## Hg2SnCdSe4 (space group No. 47)
PET-MAD-S 1.6 (machine-learned potential) results
lowest zone-centre optic mode frequency (negative when imaginary): -49.20 cm⁻¹